Simulation summary

formula	space group	system	theory	remark	result
adsorbate-free W(110)	-	C atom (bonded to H, 2 C and Ru; one of 4 alike) of intact adsorbed Ru(EtCp)2, θ = 0.88 nm⁻²	r²SCAN on r²SCAN+rVV10 geometries	partly dissociated, with a bond stretched by over 18%	Bader effective charge of carbon in the ground state -0.15 e; difference between the highest and lowest initial-state C 1s shifts of like atoms 0.12 eV
adsorbate-free Mo(110)	-	C atom (bonded to 3 H and C; one of 4 alike) of intact adsorbed Hf(NEtMe)4, θ = 0.65 nm⁻²	r²SCAN on r²SCAN+rVV10 geometries	a charge-transfer final state, so the main line may lie higher	QTAIM charge of C in the presence of the core hole, including the hole's charge -1.11 e; core-hole-induced increase in the adsorbate's Bader electron count (overestimates CT) 0.53
TiN(001)/monoclinic HfO2(010)/TiN(001) capacitor	-	added C atom (bonded to 5 Ti at 2.04 to 2.16 Å; in the electrode's outer plane) at C on N's site (in the electrode's outer plane) in a stack	DFT (r2SCAN)	one small model of the interface; the stack has a lower, rebuilt form	Bader atomic charge QB(C) in the electronic ground state -1.79 e
h-BN	P63/mmc	Al on B's site next to C on B's site, at the measured lattice, charge -1, atom: C with 3 N at 1.31 to 1.41 Å, part of the defect	DFT (r2SCAN)	-	ground-state partial charge on carbon from Bader analysis 1.61 e
Si(100)(2×1) with 0.5 ML NH2 and 0.5 ML H paired on each dimer, with NH2 confined to one side of the row	-	C atom (in C2H4; bonded to 2 H and C, and to Si of the surface; one of 2 alike) of reacted C2H4 (inserted into a surface Si-Si bond), θ = 0.85 nm⁻²	r²SCAN on r²SCAN+rVV10 geometries	other products may be lower	Bader effective charge of carbon in the ground state -0.69 e; QTAIM charge of C in the presence of the core hole, including the hole's charge -1.32 e; core-hole-induced increase in the adsorbate's Bader electron count (overestimates CT) 0.38; difference between the highest and lowest initial-state C 1s shifts of like atoms 0.07 eV
hydroxylated α-Al2O3(0001) termination with 15.3 μ-OH/nm²	-	C atom (in a molecule with no bond to the surface; bonded to 2 H, N and C) of intact adsorbed BuNH2, θ = 0.73 nm⁻²	r²SCAN on r²SCAN+rVV10 geometries	-	Bader effective charge of carbon in the ground state 0.42 e; QTAIM charge of C in the presence of the core hole, including the hole's charge -0.75 e; core-hole-induced increase in the adsorbate's Bader electron count (overestimates CT) 0.08
clean MgO(100)	-	C atom (bonded to 2 C and F, and to Mg of the surface) of intact adsorbed hexafluorobutadiene, θ = 0.71 nm⁻²	r²SCAN on r²SCAN+rVV10 geometries	at best metastable, as a reacted form is lower	Bader effective charge of carbon in the ground state 0.25 e; QTAIM charge of C in the presence of the core hole, including the hole's charge -0.61 e; core-hole-induced increase in the adsorbate's Bader electron count (overestimates CT) 0.20
bare Co(0001)	-	C atom (bonded to H, O and C, and to Co of the surface) of intact adsorbed butanal, coverage 1.19 per nm²	r²SCAN on r²SCAN+rVV10 geometries	-	Bader effective charge of carbon in the ground state 0.38 e; QTAIM charge of C in the presence of the core hole, including the hole's charge -0.56 e; core-hole-induced increase in the adsorbate's Bader electron count (overestimates CT) 0.92
bare β-Si3N4(0001)	-	C atom (in C4H9Si; bonded to 2 H and Si, and to Si of the surface; one of 3 alike) of reacted SiMe4 (split into C4H9Si (on Si) and 3 × H (on N)), coverage 0.67 per nm²	r²SCAN on r²SCAN+rVV10 geometries	the surface is metastable, as it has a lower form; other products may be lower	Bader effective charge of carbon in the ground state -1.38 e; QTAIM charge of C in the presence of the core hole, including the hole's charge -1.67 e; core-hole-induced increase in the adsorbate's Bader electron count (overestimates CT) 0.27
bare AlN(10-10)	-	C atom (bonded to 2 F, and to N and Al of the surface) of intact adsorbed CF2, coverage 1.08 per nm²	r²SCAN on r²SCAN+rVV10 geometries	at best metastable, as a reacted form is lower	Bader effective charge of carbon in the ground state 0.93 e; QTAIM charge of C in the presence of the core hole, including the hole's charge 0.38 e; core-hole-induced increase in the adsorbate's Bader electron count (overestimates CT) 0.75
α-quartz SiO2(10-10) bearing 7.6 vicinal Si-OH per nm²	-	C atom (bonded to 3 H and In; one of 3 alike) of intact adsorbed InMe3, θ = 0.76 nm⁻²	r²SCAN on r²SCAN+rVV10 geometries	-	Bader effective charge of carbon in the ground state -0.37 e; QTAIM charge of C in the presence of the core hole, including the hole's charge -1.21 e; core-hole-induced increase in the adsorbate's Bader electron count (overestimates CT) 0.07; difference between the highest and lowest initial-state C 1s shifts of like atoms 0.35 eV
clean GaN(10-10)	-	C atom (in C6H16NSi; bonded to H, 2 C and N; one of 2 alike) of reacted SiH3(NiPr2) (split into C6H16NSi (on Ga and N) and H (on Ga)), θ = 1.01 nm⁻²	r²SCAN on r²SCAN+rVV10 geometries	other products may be lower	Bader effective charge of carbon in the ground state 0.33 e; QTAIM charge of C in the presence of the core hole, including the hole's charge -0.75 e; core-hole-induced increase in the adsorbate's Bader electron count (overestimates CT) 0.18; difference between the highest and lowest initial-state C 1s shifts of like atoms 0.13 eV
pristine anatase TiO2(101)	-	C atom (in C2H6N; bonded to 3 H and N; one of 2 alike) of the adsorbed product of the step Ta(NMe2)5 → Ta(NMe2)4* + NMe2*, θ = 0.86 nm⁻²	r²SCAN on r²SCAN+rVV10 geometries	the product may have lower forms	Bader effective charge of carbon in the ground state 0.38 e; QTAIM charge of C in the presence of the core hole, including the hole's charge -0.74 e; core-hole-induced increase in the adsorbate's Bader electron count (overestimates CT) 0.27; difference between the highest and lowest initial-state C 1s shifts of like atoms 0.07 eV
HfO2(-111) (monoclinic, hydroxylated, 2.3 terminal OH nm⁻² + 2.3 bridging OH nm⁻²)	-	C atom (in C5H5Co; bonded to H, 2 C and Co; one of 5 alike) of the adsorbed product of the step O-H* + CoCp2 → O-Co(C5H5)* + CpH, θ = 0.76 nm⁻²	r²SCAN on r²SCAN+rVV10 geometries	the product may have lower forms	Bader effective charge of carbon in the ground state -0.24 e; difference between the highest and lowest initial-state C 1s shifts of like atoms 0.12 eV
4H-carborundum	-	S_C–H_i complex, 4H polytype, charge +1, on the C site with 4 Si at 1.89 Å, atom: C with 4 Si at 1.85 to 1.90 Å, 3.1 Å from the defect	DFT (r2SCAN)	-	ground-state partial charge on carbon from Bader analysis -2.72 e; change in C Bader charge relative to the perfect crystal 0.01 e
adsorbate-free cubic-phase TaN(100) with structural distortion	-	C atom (bonded to 3 H and N; one of 8 alike) of intact adsorbed Hf(NMe2)4, θ = 0.65 nm⁻²	r²SCAN on r²SCAN+rVV10 geometries	the thin slab distorts; the surface is metastable, as it has a lower form	Bader effective charge of carbon in the ground state 0.46 e; difference between the highest and lowest initial-state C 1s shifts of like atoms 0.45 eV
clean (100) surface of germanium with p(2×2) ordering of buckled dimers	-	C atom (in C8H24N4Ta; bonded to 3 H and N; one of 8 alike) of the adsorbed product of the step Ta(NMe2)5 → Ta(NMe2)4* + NMe2*, θ = 0.78 nm⁻²	r²SCAN on r²SCAN+rVV10 geometries	the product may have lower forms	Bader effective charge of carbon in the ground state 0.38 e; QTAIM charge of C in the presence of the core hole, including the hole's charge -0.74 e; core-hole-induced increase in the adsorbate's Bader electron count (overestimates CT) 0.23; difference between the highest and lowest initial-state C 1s shifts of like atoms 0.30 eV
bare C54-TiSi2(001)	-	C atom (bonded to O and Mo; one of 3 alike) of intact adsorbed Mo(CO)6, coverage 0.64 per nm²	r²SCAN on r²SCAN+rVV10 geometries	the thin slab distorts; the surface is metastable, as it has a lower form; at best metastable, as a reacted form is lower	Bader effective charge of carbon in the ground state 0.89 e; QTAIM charge of C in the presence of the core hole, including the hole's charge 0.26 e; core-hole-induced increase in the adsorbate's Bader electron count (overestimates CT) 0.86; difference between the highest and lowest initial-state C 1s shifts of like atoms 0.34 eV
(111) face of TiN with NH filling all positions of the missing next nitrogen layer	-	C atom (in C6H18N3Ti; bonded to 3 H and C; one of 2 alike) of the adsorbed product of the step N-Ti(NEtMe)3* + NH3 → N-Ti(NH2)(NEtMe)2* + HNEtMe (earlier: Ti(NEtMe)4 binds at N-H and loses NEtMe as HNEtMe), θ = 1.08 nm⁻²	r²SCAN on r²SCAN+rVV10 geometries	an idealized termination; the product may have lower forms; the hole is probably overscreened in this small cell; a charge-transfer final state, so the main line may lie higher	QTAIM charge of C in the presence of the core hole, including the hole's charge -1.15 e; core-hole-induced increase in the adsorbate's Bader electron count (overestimates CT) 0.65
bare hexagonal La2O3(0001)	-	C atom (bonded to 3 H and C; one of 2 alike) of intact adsorbed acetylacetone (enol), coverage 0.83 per nm²	r²SCAN on r²SCAN+rVV10 geometries	at best metastable, as a reacted form is lower	Bader effective charge of carbon in the ground state -0.03 e; difference between the highest and lowest initial-state C 1s shifts of like atoms 0.25 eV
clean NiAl(110)	-	C atom (in a molecule with no bond to the surface; bonded to 3 C and Pt) of intact adsorbed Pt(MeCp)Me3, θ = 1.08 nm⁻²	r²SCAN on r²SCAN+rVV10 geometries	-	Bader effective charge of carbon in the ground state -0.12 e
bare Ta(110)	-	C atom (bonded to 2 O and C, and to Ta of the surface) of intact adsorbed acetic acid, coverage 0.81 per nm²	r²SCAN on r²SCAN+rVV10 geometries	at best metastable, as a reacted form is lower	Bader effective charge of carbon in the ground state 0.49 e; QTAIM charge of C in the presence of the core hole, including the hole's charge -0.22 e; core-hole-induced increase in the adsorbate's Bader electron count (overestimates CT) 0.69
IrO2 (iridium(IV) oxide)	P42/mnm	C hopping between interstitial positions, C substitutional on an O site by kick-out in the ground state, highest saddle of 3D migration, C coordinated by 3 O	DFT (r2SCAN)	-	Bader charge on C 1.90 e; C Bader volume 3.0 Å3
O-covered Ir(111) (0.25 ML, fcc sites, 2×2)	-	C atom (bonded to 3 H and Si; one of 2 alike) of intact adsorbed SiMe2Cl2, θ = 0.98 nm⁻²	r²SCAN on r²SCAN+rVV10 geometries	at best metastable, as a reacted form is lower	Bader effective charge of carbon in the ground state -0.78 e; QTAIM charge of C in the presence of the core hole, including the hole's charge -1.45 e; core-hole-induced increase in the adsorbate's Bader electron count (overestimates CT) 0.25